Calculated properties

r²SCAN+rVV10 run on α-cristobalite SiO2(101) surface with 4.9 single silanol groups per nm², band of the bend of CH bonded to two C and Hf (the 5th highest in wavenumber of 7 such; one mode per cell) at the reacting site after the step O-H* + Hf(MeCp)2Me(OMe) → O-Hf(MeCp)Me(OMe)* + MeCpH, 1.6 nm² cell (remark: not checked against measurements; the product may have lower forms) finished: infrared intensity per cell for polarization perpendicular to the surface = 5.8 km/mol